Calculated properties

Formula  Symmetry  System  experiment  Functional  Remark  Result
manganese disulphide (MnS2)  R-3m  +3.6% (0001) biaxial strain  unstrained MnS2 (Pa-3): ordered moment = 5 μB (for Mn, 4.2 K)  r2SCAN  -  highest spin magnetic moment among all atomic sites 3.253 μB
In2Sb2S3Se3  R3m  -  -  r2SCAN+D3(BJ)  -  crystal density 5.398 g/cc; mean nearest-neighbour (NN) spacing 2.682 Å; a-axis lattice constant 3.935 Å; cell parameter along the c axis 55.48 Å; ⟨d⟩ from the In site to its 6 NNs 2.750 Å
Mn3Co4Ge2  P-3m1  -  -  PET-OMat-S (machine-learned potential)  -  lowest zone-centre optic mode frequency (negative when imaginary) 115.5 cm-1
HfZrPtTe4S2  Cm  -  -  r2SCAN+rVV10  -  average distance from S to its 3 nearest neighbors 2.468 Å; average distance from Te to its 3 nearest neighbors 2.868 Å
Ti2MoNi  P4/mmm  -  -  SevenNet-0 (machine-learned potential)  -  volume 14.9 Å³/atom
cubic lanthanum oxide fluoride  F-43m  -  -  r2SCAN  -  lowest zone-centre optic mode frequency (negative when imaginary) 230.5 cm-1; average lattice thermal conductivity at 300 K 10.26 W/m·K; average lattice thermal conductivity of the isotopically pure crystal at 300 K 10.26 W/m·K
Ca2MgSe3  Cc  -  -  r2SCAN+rVV10  doubtful: it includes the strain energy of another functional's geometry  formation energy per atom -1.79 eV/atom
BaSr3C8  C2  -  -  optB88-vdW  -  calculated VBM–CBM gap 2.39 eV
Cd2Ga2O5  R3m  -  -  r2SCAN  -  effective mass of electrons 0.16 m₀
GaAl4As3Sb2  R3m  -  -  PBEsol+D3(BJ)  -  calculated minimum direct band gap 0.455 eV
Ca4MgTe2S3  Imm2  -  -  r2SCAN  -  formation energy per atom -1.99 eV/atom
Ag2CdSiSe3Te  Cm  -1.5% (100) biaxial strain  -  HSE06  -  lowest zone-centre optic mode frequency (negative when imaginary) 31.40 cm-1
Rh7In  Fm-3m  -  -  LDA  -  electronic DOS in a window of about ±0.2 eV centered on the Fermi energy 1.002 states/eV per atom; modulus of rigidity (Hill average) 143.2 GPa; Young's modulus (Voigt–Reuss–Hill average) 367.2 GPa; C11 411.3 GPa; C12 216.0 GPa; C44 185.0 GPa
YCuAs  P-6m2  -  -  optB88-vdW  -  electronic DOS in a window of about ±0.2 eV centered on the Fermi energy 0.505 states/eV per atom; avg. Fermi velocity vF 4.371 10⁵ m/s
BaCaZnMg  F-43m  -  -  r2SCAN+rVV10  -  electronic DOS in a window of about ±0.2 eV centered on the Fermi energy 0.854 states/eV per atom; avg. Fermi velocity vF 3.798 10⁵ m/s
IrSF  P3m1  -  -  rVV10  -  formation energy per atom -0.96 eV/atom
CdPb2HgS3Se  Pm  -  -  PBEsol  without LO-TO splitting  ω_max(Γ) 294 cm-1
Ti8PbGe3  Imm2  at p = 5 GPa  -  r2SCAN+SOC  -  calculated VBM–CBM gap 0.00 eV
YSc2Au3  P4/mmm  -  -  r2SCAN  -  crystal density 10.38 g/cc; mean nearest-neighbour (NN) spacing 2.942 Å; a-axis lattice constant 3.456 Å; cell parameter along the c axis 10.31 Å; mean radius of the first coordination shell around the gold site 3.151 Å
Sc2PN  R-3m  -  -  N12  -  electronic DOS in a window of about ±0.2 eV centered on the Fermi energy 0.184 states/eV per atom; avg. Fermi velocity vF 6.180 10⁵ m/s; ħω_p (directional average) 3.671 eV; ab-plane unscreened plasma frequency 4.041 eV; Drude ħω_p (c-axis component) 2.788 eV; direction-averaged ρλ 23.85 10⁻¹⁶ Ω m²
SnPt3S4Se2Te2  P1  -  -  rVV10  -  electronic DOS in a window of about ±0.4 eV centered on the Fermi energy 0.208 states/eV per atom; modulus of rigidity (Hill average) 25.46 GPa; Young's modulus (Voigt–Reuss–Hill average) 64.54 GPa; highest phonon frequency at q = 0 for the cell used in the calculation 273.9 cm-1; enthalpy of mixing ΔH_mix from the Cm end members Pt2S2SeTe and Sn2S2SeTe -26.00 meV per atom; Poisson's ratio νH in the Hill approximation 0.268
MgSnO3  P21/m  on the lattice of MgGeO3  -  DD-RSH-CAM  -  calculated minimum direct band gap 5.004 eV
BaZn2Al2  P4/mmm  -  -  optPBE-vdW  -  calculated VBM–CBM gap 0.00 eV
Sc3In2YN6  P-3m1  -  -  LDA  -  calculated VBM–CBM gap 0.71 eV
ordered BaSn0.5Ge0.5  Amm2  -  -  r2SCAN  -  a-axis lattice constant 4.514 Å; b-axis length 5.254 Å; cell parameter along the c axis 12.34 Å; crystal density 5.287 g/cc; mean nearest-neighbour (NN) spacing 3.193 Å
Ba3V2O8  R-3m  -0.75% uniaxial strain along [1-100]  -  PBEsol  without LO-TO splitting  ω_max(Γ) 861 cm-1
KBiTi2O6  P4mm  -  K0.5Bi0.5TiO3 (alloy, tetragonal, P4mm): density = 5.77 g/cm³ (ceramic, 298 K, X-ray density, powder XRD Rietveld)  r2SCAN  -  crystal density 5.736 g/cc; mean nearest-neighbour (NN) spacing 1.987 Å; a-axis lattice constant 5.484 Å; ⟨d⟩ from the K site to its 8 NNs 2.750 Å
caesium peroxide (CsO)  Cmce  +1.5% axial strain in the [010] direction  -  r2SCAN  -  static k value 8.7
RbKHgO2  I4mm  -  -  M06-SX  -  calculated minimum direct band gap 3.875 eV
ThOsH6  R-3m  -  -  MS-B86bl  -  calculated minimum direct band gap 2.670 eV
SrMoF6  I4/m  -1% axial strain in the [110] direction  -  r2SCAN  doubtful: the cells may differ in a second way, such as a distortion that only some of them made, so their differences needn't come from the stated change  longest center-to-vertex distance in the Sr coordination polyhedron 2.433 Å
TiMo3S2Se6  P3m1  -3% biaxial strain in the (0001) plane  -  GFN1-xTB (tight binding)  doubtful: it relaxed to a cell whose proportions differ from the given one's by over 8%  E_strained − E_unstrained 17.25 meV per atom; mean in-plane stress (negative in compression) -5.014 GPa